MoSSe (space group Cm)
functional: GFN1-xTB (tight binding)
remark: doubtful: it relaxed to a cell whose proportions differ from the given one's by over 8%
lowest optical phonon at the zone centre (negative if imaginary): 94.91 cm⁻¹

ordered Ca4Sn0.5Ge0.5P (space group I4/mmm)
functional: LDA
volume: 28.3 Å³ per atom